crystal	space group	theory	remark	top zone-centre optical mode [cm-1]
Pb$_{2}$CdSSe$_{2}$	I4mm	DFT (PBEsol)	without LO-TO splitting	197